Simulation summary

reaction IrCl(CO)3(g) + Zn(C2H5)2(g) → Ir(s) + Zn(C2H5)Cl(g) + 1/2 C2H4(g) + 1/2 C2H6(g) + 3 CO(g) by optB88-vdW//rev-vdW-DF2 (remark: this method missed its lab check, putting depositions too far uphill) → electronic reaction energy 0.98 eV, reaction free energy with each gas at 1 bar (200 °C) -1.14 eV, reaction free energy with each gas at 1 bar (300 °C) -1.55 eV, reaction free energy with each gas at 1 bar (400 °C) -1.94 eV
the reaction W(C6H6)2(g) + 6 (CH3)2NNH2(g) → W(s) + 6 CH3NCH2(g) + 6 HCN(g) + 6 CH4(g) by RPBE//rev-vdW-DF2 (remark: this method missed its lab check, putting depositions too far uphill) → electronic reaction energy -1.23 eV, reaction free energy with each gas at 1 bar (200 °C) -11.20 eV, reaction free energy with each gas at 1 bar (300 °C) -13.01 eV, reaction free energy with each gas at 1 bar (400 °C) -14.81 eV
reaction Al(CH3)3(g) + 1/3 [CuCl]3(g) → Cu(s) + Al(CH3)2Cl(g) + CH3(g) by RPBE//rev-vdW-DF2 (remark: this method missed its lab check, putting depositions too far uphill) → electronic reaction energy 0.51 eV, reaction free energy with each gas at 1 bar (200 °C) 0.02 eV, reaction free energy with each gas at 1 bar (300 °C) -0.06 eV, reaction free energy with each gas at 1 bar (400 °C) -0.15 eV
reaction MoH2Cp2(g) + 14 H2(g) → Mo(s) + 10 CH4(g) by RPBE//rev-vdW-DF2 (remark: this method missed its lab check, putting depositions too far uphill) → electronic reaction energy -13.12 eV, reaction free energy with each gas at 1 bar (200 °C) -8.61 eV, reaction free energy with each gas at 1 bar (300 °C) -8.15 eV, reaction free energy with each gas at 1 bar (400 °C) -7.63 eV
the reaction MoI4(g) + 2 Si2H6(g) → MoSi2(s) + 2 SiI2(g) + 6 H2(g) by rev-vdW-DF2 (remark: this method missed its lab check, putting depositions too far uphill) → electronic reaction energy -1.27 eV, reaction free energy with each gas at 1 bar (200 °C) -4.14 eV, reaction free energy with each gas at 1 bar (300 °C) -4.68 eV, reaction free energy with each gas at 1 bar (400 °C) -5.22 eV
reaction 1/2 [ScCl3]2(g) + 5/2 SiH2Cl2(g) → ScSi(s) + 3/2 SiHCl3(g) + 7/2 HCl(g) by rev-vdW-DF2 (remark: this method missed its lab check, putting depositions too far uphill) → electronic reaction energy 3.73 eV, reaction free energy with each gas at 1 bar (200 °C) 2.67 eV, reaction free energy with each gas at 1 bar (300 °C) 2.46 eV, reaction free energy with each gas at 1 bar (400 °C) 2.25 eV
the reaction Rh(hfac)(CO)2(g) + 1/4 CH3OH(g) → Rh(s) + Hhfac(g) + 9/4 CO(g), Hhfac: hexafluoroacetylacetone (enol), hfac: hexafluoroacetylacetonate by optB88-vdW//rev-vdW-DF2 (remark: this method missed its lab check, putting depositions too far uphill) → electronic reaction energy 1.60 eV, reaction free energy with each gas at 1 bar (200 °C) 0.03 eV, reaction free energy with each gas at 1 bar (300 °C) -0.27 eV, reaction free energy with each gas at 1 bar (400 °C) -0.56 eV
reaction 2 Ti(N(CH3)2)2Cl2(g) + 4 SiH2I2(g) → TiSi2(s) + TiCl4(g) + 2 SiI4(g) + 4 CH3NCH2(g) + 6 H2(g) by RPBE//rev-vdW-DF2 (remark: this method missed its lab check, putting depositions too far uphill) → electronic reaction energy 5.22 eV, reaction free energy with each gas at 1 bar (200 °C) 0.55 eV, reaction free energy with each gas at 1 bar (300 °C) -0.25 eV, reaction free energy with each gas at 1 bar (400 °C) -1.06 eV